First-principles data

[PBE] InN, (10-10) surface plane, 9.3 Å thick film: mean distance to the closest neighbouring atom = 2.113 Å, distance between the top and bottom atomic planes of the slab = 7.237 Å, closest atom–atom distance = 2.056 Å
[PBEsol] monoclinic CdPb3Te4 (space group C2/m, No. 12) (remark: doubtful: the gap is so narrow that the bands may be inverted): me* = 0.15 m₀
[LAK] NbMoAs2 (space group P-3m1), Sn substituting for As (site 2 of 2), 1 in 16 (remark: doubtful: it includes the strain energy of another functional's geometry): substitution energy E_sub = 1.6 eV
[PET-OMat-S (machine-learned potential)] hexagonal WTiGe (space group P-62m, No. 189) (remark: without LO-TO splitting): ω_max(Γ) = 302 cm-1
[PBE+D3(BJ)] monoclinic ordered Hf0.75Zr0.25Se2 (space group P2/m, No. 10), free-standing 2D crystal, 2-layer: energy of cleavage = 0.5 J/m^2
[PBEsol] monoclinic ordered BeZn3S3Te0.5Se0.5 (space group Pm, No. 6): mean interatomic distance between selenium and its 4 nearest neighbouring atoms = 2.349 Å, mean interatomic distance between tellurium and its 4 nearest neighbouring atoms = 2.475 Å
[PBE+D4] wurtzite BP, (11-20) surface plane, 14.4 Å thick film: E_surf = 2.1 J/m^2
[PBE0@PBE] HfZrO4 (space group P21/m), (010) surface, 3.6 Å film: computed bandgap energy = 6.3 eV
[PBEsol] monoclinic GeSi2O6 (space group C2, No. 5): lattice constant a = 8.666 Å, unit-cell parameter b = 4.923 Å, c-axis lattice parameter = 5.511 Å
[r2SCAN] BeTe (space group F-43m), Bi substituting for Te, 1 in 16: lattice constant a = 5.667 Å, mean dopant–neighbour distance over the 4 closest atoms = 2.485 Å, volume change per atom = 0.224 %
[WC] rhombohedral ordered AgAl0.25Ga0.75O2 (space group R-3m, No. 166): harmonic mean of the directional hole effective masses = 0.721 m₀, largest normal-mode wavenumber at the simulation cell's Brillouin-zone center = 664.6 cm-1, alloy formation enthalpy from the R-3m parent compounds AgGaO2 and AgAlO2 = 4.163 meV atom⁻¹
[PBEsol] orthorhombic V3HfO8 (space group Pmmm, No. 47): density of electronic states g(E) within roughly 0.4 eV on either side of the Fermi level = 0.547 states/eV per atom, spin polarization near the Fermi level = 93.42 %, maximum local spin moment = 1.094 μ_B
[PBEsol] GeSi2N4 (space group Pm): volume per atom = 11 Å³/atom
[r2SCAN] cubic ordered Na3OBr0.5Cl0.5 (space group Fm-3m, No. 225), neutral bromine vacancy defect, cell size N_atoms = 40: average outward relaxation of the first-neighbor shell around the defect = 0.006 Å, largest displacement of a host atom = 0.015 Å
[LAK] monoclinic B4N3P (space group Cm, No. 8), nitrogen-site silicon (site 2 of 3), 1 out of 15: density of electronic states g(E) within roughly 0.4 eV on either side of the Fermi level = 0.067 states/eV per atom
[PBE] diamond (C), (110) surface plane, d_slab = 3.8 Å, hydrogen termination: CBM depth below vacuum = 1.1 eV